Within LAK, Cu4Y3Ge4 in Immm, no. 71 (r2SCAN structure, axes a < b < c) is found to have a specific Sharvin conductance, (001) plane of 0.185 ×10¹⁵ S/m², a specific Sharvin conductance, (100) plane of 0.287 ×10¹⁵ S/m², a specific Sharvin conductance, (010) plane of 0.218 ×10¹⁵ S/m², a specific Sharvin conductance, (110) plane of 0.286 ×10¹⁵ S/m², a specific Sharvin conductance, (101) plane of 0.285 ×10¹⁵ S/m² and a specific Sharvin conductance, (011) plane of 0.222 ×10¹⁵ S/m². Within r2SCAN+SOC, NiYC2 in Amm2, no. 38 (r2SCAN structure, axes a < b < c) (remark: the lattice has imaginary phonons at 295 K in one or more functionals) is found to have a specific Sharvin conductance, (111) plane of 0.422 ×10¹⁵ S/m². Cu2BaP4 in Fddd, no. 70 (r2SCAN structure, axes a < b < c) was studied in GGA-PBEsol, where its specific Sharvin conductance, (001) plane equals 0.108 ×10¹⁵ S/m², its specific Sharvin conductance, (100) plane equals 0.113 ×10¹⁵ S/m², its specific Sharvin conductance, (010) plane equals 0.122 ×10¹⁵ S/m², its specific Sharvin conductance, (110) plane equals 0.120 ×10¹⁵ S/m², its specific Sharvin conductance, (101) plane equals 0.114 ×10¹⁵ S/m² and its specific Sharvin conductance, (011) plane equals 0.123 ×10¹⁵ S/m². Within r2SCAN+SOC, Cd2PtBa in Cmcm, no. 63 (r2SCAN structure, axes a < c < b) is found to have a specific Sharvin conductance, (001) plane of 0.361 ×10¹⁵ S/m², a specific Sharvin conductance, (100) plane of 0.430 ×10¹⁵ S/m², a specific Sharvin conductance, (010) plane of 0.247 ×10¹⁵ S/m², a specific Sharvin conductance, (110) plane of 0.415 ×10¹⁵ S/m², a specific Sharvin conductance, (101) plane of 0.422 ×10¹⁵ S/m² and a specific Sharvin conductance, (011) plane of 0.343 ×10¹⁵ S/m². NiWP in P-62m, no. 189 (r2SCAN structure) was studied in LAK, where its specific Sharvin conductance, (0001) plane equals 0.459 ×10¹⁵ S/m², its specific Sharvin conductance, (10-10) plane equals 0.476 ×10¹⁵ S/m², its specific Sharvin conductance, (11-20) plane equals 0.476 ×10¹⁵ S/m² and its specific Sharvin conductance, (10-11) plane equals 0.470 ×10¹⁵ S/m². Ni2HfSi2 in I4/mmm, no. 139 was studied in r²SCAN (remark: not checked against measurements), where its specific Sharvin conductance, (001) plane equals 0.915 ×10¹⁵ S/m², its specific Sharvin conductance, (100) plane equals 0.695 ×10¹⁵ S/m², its specific Sharvin conductance, (110) plane equals 0.663 ×10¹⁵ S/m², its specific Sharvin conductance, (101) plane equals 0.742 ×10¹⁵ S/m², its specific Sharvin conductance, (111) plane equals 0.675 ×10¹⁵ S/m² and its mean ballistic G/A, averaged over all planes equals 0.772 ×10¹⁵ S/m². Within r2SCAN+SOC, Fe3C-type Pd3Si (r2SCAN structure, axes c < a < b) is found to have a specific Sharvin conductance, (001) plane of 0.208 ×10¹⁵ S/m², a specific Sharvin conductance, (100) plane of 0.225 ×10¹⁵ S/m², a specific Sharvin conductance, (010) plane of 0.253 ×10¹⁵ S/m², a specific Sharvin conductance, (110) plane of 0.241 ×10¹⁵ S/m², a specific Sharvin conductance, (101) plane of 0.229 ×10¹⁵ S/m² and a specific Sharvin conductance, (011) plane of 0.229 ×10¹⁵ S/m². Within r2SCAN+SOC, TiRuSi in Ima2 (r2SCAN structure, axes c < a < b) is found to have a specific Sharvin conductance, (111) plane of 0.235 ×10¹⁵ S/m². Li2PdAl in F-43m was studied in RPBE (remark: not checked against measurements), where its specific Sharvin conductance, (001) plane equals 0.907 ×10¹⁵ S/m², its specific Sharvin conductance, (110) plane equals 0.858 ×10¹⁵ S/m², its specific Sharvin conductance, (111) plane equals 0.879 ×10¹⁵ S/m² and its mean ballistic G/A, averaged over all planes equals 0.880 ×10¹⁵ S/m². PbZnCa in P63/mmc, no. 194 (r2SCAN structure) was studied in LAK, where its specific Sharvin conductance, (0001) plane equals 0.0301 ×10¹⁵ S/m², its specific Sharvin conductance, (10-10) plane equals 0.0715 ×10¹⁵ S/m², its specific Sharvin conductance, (11-20) plane equals 0.0735 ×10¹⁵ S/m² and its specific Sharvin conductance, (10-11) plane equals 0.0663 ×10¹⁵ S/m². Within r2SCAN+SOC, Pt3Ge in I4/mcm (r2SCAN structure) (remark: the lattice has imaginary phonons at 295 K in one or more functionals) is found to have a specific Sharvin conductance, (001) plane of 0.0990 ×10¹⁵ S/m², a specific Sharvin conductance, (100) plane of 0.0909 ×10¹⁵ S/m², a specific Sharvin conductance, (110) plane of 0.0838 ×10¹⁵ S/m², a specific Sharvin conductance, (101) plane of 0.0925 ×10¹⁵ S/m² and a specific Sharvin conductance, (111) plane of 0.0895 ×10¹⁵ S/m². CuScSi in P-62m, no. 189 (r2SCAN structure) was studied in HSE, where its specific Sharvin conductance, (0001) plane equals 0.208 ×10¹⁵ S/m², its specific Sharvin conductance, (10-10) plane equals 0.120 ×10¹⁵ S/m², its specific Sharvin conductance, (11-20) plane equals 0.116 ×10¹⁵ S/m² and its specific Sharvin conductance, (10-11) plane equals 0.186 ×10¹⁵ S/m². ScGe in Cmcm (r2SCAN structure, axes c < a < b) was studied in r2SCAN+SOC, where its specific Sharvin conductance, (111) plane equals 0.562 ×10¹⁵ S/m². Within GGA-PBEsol, Lu5Si3 in P63/mcm, no. 193 (r2SCAN structure) is found to have a specific Sharvin conductance, (0001) plane of 0.231 ×10¹⁵ S/m², a specific Sharvin conductance, (10-10) plane of 0.207 ×10¹⁵ S/m², a specific Sharvin conductance, (11-20) plane of 0.207 ×10¹⁵ S/m² and a specific Sharvin conductance, (10-11) plane of 0.229 ×10¹⁵ S/m². Heusler AlNbRu2 (r2SCAN structure) was studied in GGA-PBEsol (remark: it has a gap, or nearly one, in some functional, so may be no metal), where its specific Sharvin conductance, (001) plane equals 0.0782 ×10¹⁵ S/m², its specific Sharvin conductance, (110) plane equals 0.0815 ×10¹⁵ S/m² and its specific Sharvin conductance, (111) plane equals 0.0828 ×10¹⁵ S/m². Within GGA-PBEsol, CaLiSi2 in Pnma, no. 62 (r2SCAN structure, axes b < a < c) is found to have a specific Sharvin conductance, (111) plane of 0.351 ×10¹⁵ S/m². Nb3B3C in Cmcm, no. 63 (r2SCAN structure, axes c < a < b) was studied in HSE, where its specific Sharvin conductance, (001) plane equals 0.511 ×10¹⁵ S/m², its specific Sharvin conductance, (100) plane equals 0.547 ×10¹⁵ S/m², its specific Sharvin conductance, (010) plane equals 0.213 ×10¹⁵ S/m², its specific Sharvin conductance, (110) plane equals 0.544 ×10¹⁵ S/m², its specific Sharvin conductance, (101) plane equals 0.510 ×10¹⁵ S/m² and its specific Sharvin conductance, (011) plane equals 0.509 ×10¹⁵ S/m². Ir3ScB in Pm-3m, no. 221 (r2SCAN structure) was studied in LAK, where its specific Sharvin conductance, (001) plane equals 0.544 ×10¹⁵ S/m², its specific Sharvin conductance, (110) plane equals 0.511 ×10¹⁵ S/m² and its specific Sharvin conductance, (111) plane equals 0.526 ×10¹⁵ S/m². Within RPBE, B2 IrAl in Pm-3m (remark: not checked against measurements) is found to have a specific Sharvin conductance, (001) plane of 0.343 ×10¹⁵ S/m², a specific Sharvin conductance, (110) plane of 0.322 ×10¹⁵ S/m², a specific Sharvin conductance, (111) plane of 0.325 ×10¹⁵ S/m² and a mean ballistic G/A, averaged over all planes of 0.328 ×10¹⁵ S/m². Within r²SCAN, Ag5Ba in P6/mmm, no. 191 (remark: not checked against measurements) is found to have a specific Sharvin conductance, (0001) plane of 0.679 ×10¹⁵ S/m², a specific Sharvin conductance, (10-10) plane of 0.393 ×10¹⁵ S/m², a specific Sharvin conductance, (11-20) plane of 0.415 ×10¹⁵ S/m², a specific Sharvin conductance, (10-11) plane of 0.596 ×10¹⁵ S/m² and a mean ballistic G/A, averaged over all planes of 0.516 ×10¹⁵ S/m². Within HSE, iridium ditelluride (IrTe2) in P-3m1, no. 164 (r2SCAN structure) (remark: without dispersion, so weakly bound layers or chains may lie too far apart) is found to have a specific Sharvin conductance, (0001) plane of 0.403 ×10¹⁵ S/m², a specific Sharvin conductance, (10-10) plane of 0.585 ×10¹⁵ S/m², a specific Sharvin conductance, (11-20) plane of 0.582 ×10¹⁵ S/m² and a specific Sharvin conductance, (10-11) plane of 0.536 ×10¹⁵ S/m². Sn2ZnLu in P4/nmm, no. 129 (r2SCAN structure) was studied in r²SCAN, where its specific Sharvin conductance, (001) plane equals 0.413 ×10¹⁵ S/m², its specific Sharvin conductance, (100) plane equals 0.595 ×10¹⁵ S/m², its specific Sharvin conductance, (110) plane equals 0.551 ×10¹⁵ S/m², its specific Sharvin conductance, (101) plane equals 0.572 ×10¹⁵ S/m² and its specific Sharvin conductance, (111) plane equals 0.541 ×10¹⁵ S/m². Within HSE, Au2ScAl in Fm-3m (remark: not checked against measurements; the lattice has imaginary phonons at 295 K in one or more functionals) is found to have a specific Sharvin conductance, (001) plane of 0.664 ×10¹⁵ S/m², a specific Sharvin conductance, (110) plane of 0.690 ×10¹⁵ S/m², a specific Sharvin conductance, (111) plane of 0.736 ×10¹⁵ S/m² and a mean ballistic G/A, averaged over all planes of 0.698 ×10¹⁵ S/m². Within TASK, RhNb in Pmma, no. 51 (remark: not checked against measurements; the lattice has imaginary phonons at 295 K in one or more functionals) is found to have a specific Sharvin conductance, (111) plane of 1.03 ×10¹⁵ S/m² and a mean ballistic G/A, averaged over all planes of 0.923 ×10¹⁵ S/m².